Al(CH3)3 adsorbed on Al/Sc-terminated Al3Sc(111) precovered with 2.5 (MeCp) per nm², 2.03 nm² of surface per periodic cell by optB88-vdW//rev-vdW-DF2 (remark: the same calculation in rev-vdW-DF2 missed its lab check on clean surfaces; the surface itself rearranges; may include a further rebuilding of the surface) → E_ad (negative = bound) -0.79 eV
beta-Si3N4, complex formed by a nitrogen monovacancy and titanium on the silicon site, at the N site with 3 Si neighbors (average distance 1.74 Å), spin moment 1 μB in the -2 charge state and 2 μB in the -3 charge state by r²SCAN (remark: the spin is unsure; such values missed their lab check) → Franck–Condon shift d_FC in charge state -2, from the geometry of charge state -3 0.69 eV, S (q = -2, from the q = -3 geometry) 12, effective phonon frequency ħΩ for charge state -2 in the -2/-3 configuration coordinate diagram 49 meV, Franck–Condon shift d_FC in charge state -3, from the geometry of charge state -2 0.63 eV, S (q = -3, from the q = -2 geometry) 11, effective phonon frequency ħΩ for charge state -3 in the -2/-3 configuration coordinate diagram 47 meV
Ru [Fm-3m], cleavage on the (311) plane, cut between atomic planes 1.14 Å apart by r²SCAN (remark: not checked against measurements; r2SCAN probably overstates the clean faces' magnetism) → relaxed cleavage energy (sum over both faces, 1×1 cell) 6.39 J m⁻², rigid decohesion energy (sum over both surfaces, no relaxation) 6.73 J m⁻², maximum traction under rigid separation 39.8 GPa, separation δ at maximum traction 0.6 angstrom, rigid decohesion energy per bond crossing the cleavage plane 0.71 eV
non-crystalline In-Ga oxide of metal composition In:Ga = 1:1, O atom (neighbours Ga at 1.85 Å (which has 4 O), Ga at 1.88 Å (5 O), In at 2.00 Å (5 O); 2.44 Å from the defect) at interstitial H (charge -1; as H on metal; nearest metals Ga at 1.8 Å, In at 2.1 Å, In at 2.3 Å, In at 3.0 Å and Ga at 3.3 Å) by r²SCAN (remark: such values missed their lab check; a learned potential made the glass; usually not the lowest form at this charge) → ¹⁷O C_Q 4.86 MHz, η_Q 0.25
(110) face of GaP, otherwise bare, reaction H2(g) + CH3* → H* + CH4(g) (exchange with a surface group; the molecule's H atom bonds to the surface group's C atom, and the rest of the molecule stays on the surface) at a surface Ga atom, with H bonded to a neighboring P, cell area 1.25 nm² by r²SCAN+rVV10 → change in outward dipole moment per cell from the initial surface to the transition state 0.16 e Å, μ_after − μ_before for the surface in this step (per cell, outward component, without any gaseous product) -0.07 e Å
reaction SiH3Cl* → SiH3* + Cl* on Si-terminated MnP-type RhSi(011) (axes b < a < c) precovered with 10.1 F per nm², 1.58 nm² of surface per periodic cell by optB88-vdW//rev-vdW-DF2 (remark: the same calculation in rev-vdW-DF2 missed its lab check on clean surfaces' barriers; the layer has a lower arrangement that the search missed; the barrier may be too high, as the path starts above the reactants' lowest state; the surface itself rearranges; counts from the reactant's rearranged layer; the top may be too high, as its layer is in a higher form than the reactant's; may include a further rebuilding of the surface; a lower path, on which other bonds change too, may exist; DFT didn't follow the whole path; it binds differently on the clean surface; the clean surface's value is doubtful) → TS energy shift, covered minus clean surface, gas-referenced 3.31 eV
dissociation of adsorbed SiBr2CH3 into adsorbed SiBrCH3 and adsorbed Br on the Si-terminated (021) surface of ZrSi2 (c < a < b setting) by r²SCAN+rVV10//rev-vdW-DF2 (remark: not checked against measurements) → surface reaction energy ΔE, each adsorbate in its own cell -0.76 eV
Ni3Si [Pm-3m], one Ar atom captured by the Si monovacancy, Ar in 12-fold Ni coordination by RPBE on rescaled r²SCAN geometries (remark: not checked against measurements; the lowest interstitial has a host atom off its site, which may take a high barrier to reach; in the undisturbed crystal it would dissolve less, bind to vacancies more strongly and perhaps move faster; the small cell strains the interstitial, raising its energy) → ZPE-uncorrected E_bind(Ar_i–vacancy) with attraction taken as positive 5.78 eV, energy released when the vacancy captures an interstitial Ar atom (positive if exothermic, with r²SCAN zero-point correction) 5.79 eV
monoclinic HfO2 [P21/c], Bi on Hf's site, charge 0, spin 1/2, about C1 symmetry, nucleus: O with 2 Hf at 2.03 to 2.11 Å and 1 Bi at 2.13 Å, 2.13 Å from the atom with the most spin by HSE (remark: this charge is never the stable one) → PAW-sphere p spin population of the atom 0.094 electrons
bare Mo(110), band of the bend of CH bonded to two C and Mo (the 6th highest in wavenumber of 6 such; 2 modes per cell) at the reacting site after the step aniline → NHPh* + H* (aniline dissociates at a bond to H), 1.1 nm² cell by r²SCAN+rVV10 (remark: such values missed their lab check in r2SCAN+rVV10; the product may have lower forms) → intensity-weighted ⟨ν̃_harm⟩ 699 cm⁻¹
CoSi2 [Fm-3m], Ag randomly substituted for Co, concentration 17% on the cobalt sublattice, 5.8 per 100 sites overall, frozen ions, orientationally averaged by r²SCAN + Kubo-Greenwood on PBEsol geometries → ρ_0 13.8 μΩ cm, specific residual resistivity of the defects ρ_0/c 2.4 μΩ cm per % of sites
Si0.5Ge0.5(100) 2×1 with a single Cl bonded to each dimer atom, etch step (*Ge)(*Si)SiCl2 + Cl(g) → (*Ge)SiCl3 + *Si• (Cl• breaking the Si-Si back bond; once the site has reacted with 1 Cl2), simulation cell with a 1.22 nm² cross-section parallel to the surface by RPBE//r²SCAN+rVV10 (remark: not checked against measurements; includes the strain of a crowded layer; one random arrangement of the alloy; without the halogen atom's spin-orbit coupling) → E_ads of the reactant prior to reaction (more negative = stronger binding) -0.15 eV
first transition state in the aqueous cleavage of the Si-O bond of Si(OH)2-O in the ring Si(OH)2O(SiH2O)2 (a cluster model of strained SiO2) by water (helped by NH3), 3 further explicit waters, etchant at 1 mol/L, associative path; at this point: Si-O forms and H transfer by ωB97M-V/SMD//B3LYP-D4 → Wiberg bond index of the Si–O bond to the leaving group 0.66, IAO net charge q(Si) of the central atom 1.87 e, q_IAO(leaving O) -1.02 e, Si-O Wiberg bond order (forming bond) 0.34
polar orthorhombic Hf0.5Zr0.5O2(111) thin film (space group Pca2_1) with rhodium (111) top and bottom electrodes shorted together, 6 cation planes thick, ordered alloy, fcc Rh strained to fit the film, abrupt single-domain model, polarization counted from cubic fluorite, with 1/2 O added for each outermost cation at its top interface, polarized toward the top interface by TASK on r²SCAN+rVV10 geometries (remark: not checked against measurements) → out-of-plane electric field E_z inside the film (negative if antiparallel to P) 4.8 MV/cm
amorphous MgSiO3, one Ne atom, at one cell's lowest site, centred 2.62 Å from the nearest atom of the undisturbed glass, closest contact Ne to O 2.71 Å, at rest by r²SCAN+rVV10 (remark: a learned potential made the glass) → Bader effective charge of neon -0.03 e, maximum host-atom displacement 0.09 angstrom, glass-network distortion energy ΔE_dist 0.01 eV
rhombohedral LaAlO3 [R-3c], Mg on Al's site next to a vacancy of O, in its lowest form at each charge by DD-r²SCAN (remark: rough, as the host's stress is far from linear; not checked against measurements) → relaxation volume in charge state 0 4.5 Å³